Within DFT-LDA, the (0001) surface of A-type Y2O3 (P-3m1) (11.6 Å film) (remark: doubtful: it includes the strain energy of another functional's geometry) is found to have a specific surface energy of 1.1 J m⁻². Experiment gives Y2O3 (cubic, Ia-3) a mean surface energy of 1.66 J/m² (surface enthalpy).
The (100) facet of PtNi6 (C2/m) (9.9 Å film) was studied in PET-OMat-S (machine-learned potential), where its specific surface energy equals 2.4 J m⁻².